Ag2SbBS4 in Pmn21 by DFT-r2SCAN -> gap slope with pressure -34.5 meV/GPa, computed gap slope with log volume 2.00 eV, computed least direct gap slope with log volume 0.75 eV, hydrostatic bulk modulus 58.1 GPa
Cs2PuO5 in P4/mmm by r2SCAN+rVV10 -> electrons per atom (filled shells, O 2p) 4.5, band centre from the valence band top (filled shells, O 2p) -2.26 eV
MnAg4Au4 in I4/mmm by DFT-r2SCAN -> nearest neighbours (Mn–Au) 2.82 Å, nearest neighbours (Ag–Ag) 2.84 Å
HfMnRh2 in P4/mmm by DFT-r2SCAN -> states at the Fermi level 0.25 per eV per atom
Rb2MgZnF6 in Fm-3m by DFT-HSE06 -> computed least direct gap 8.25 eV, computed band gap with spin-orbit coupling 8.24 eV
YPa4S5 in I4/m by DFT-r2SCAN -> volume 20.9 Å³ per atom
Ti6CSb in R-3 by DFT-r2SCAN (remark: metallic, and in good metals electrons carry most of the heat) -> electronic thermal conductivity by Wiedemann Franz at 300 K 11 W/(m K), bulk over shear modulus 1.70, longitudinal sound speed 6.64 km/s, transverse sound speed 3.81 km/s, mean sound speed 4.24 km/s, Debye temperature 498 K, minimum lattice thermal conductivity 1.2 W/(m K)
Rb4VS4 in P42/nmc by r2SCAN+rVV10 -> computed least direct gap 0.45 eV
Li8CoN3 in C2/m by DFT-r2SCAN -> mean Bader basin volume (Li) 3.5 Å³, mean Bader basin volume (Co) 23.6 Å³, mean Bader basin volume (N) 25.9 Å³
La3SbO7 in P-1 by DFT-r2SCAN -> elastic constant (C44) 62.4 GPa, elastic constant (C55) 78.9 GPa, elastic constant (C66) 58.1 GPa, elastic constant (C14) 3.8 GPa, elastic constant (C15) -0.9 GPa, elastic constant (C16) 0.5 GPa
CrSbSe3 in P21/m by r2SCAN+rVV10 -> hole mass (at 16° from [101]) 0.32 m_e, hole mass (at 3° from [10−1]) 0.70 m_e, hole mass (along b) 0.88 m_e
Y2Sc3Ir2 in C2/m by DFT-r2SCAN -> mean Bader charge (Y) 1.36 e, mean Bader charge (Sc) 1.09 e, mean Bader charge (Ir) -3.00 e
CsFe3(SeO3)2F6 in P-3m1 by DFT-HSE06 -> computed least direct gap 3.82 eV
Ca3Bi2O in Cmcm by r2SCAN+rVV10 -> plasma frequency 4.89 eV, rms Fermi velocity 13.9 ×10⁵ m/s, resistivity times mean free path 28.5 ×10⁻¹⁶ Ω m², lowest plasma frequency 0.14 eV, highest plasma frequency 6.83 eV, resistivity times mean free path along best axis 14.0 ×10⁻¹⁶ Ω m²
YSc2Zr in Amm2 by DFT-r2SCAN -> plasma frequency 2.97 eV, rms Fermi velocity 2.55 ×10⁵ m/s, resistivity times mean free path 14.7 ×10⁻¹⁶ Ω m², lowest plasma frequency 1.90 eV, highest plasma frequency 3.44 eV, resistivity times mean free path along best axis 10.7 ×10⁻¹⁶ Ω m²
CoNiAl2 in P4/mmm by DFT-r2SCAN -> wavelength (dip in reflectance) 520 nm, reflectance (dip in reflectance) 36 %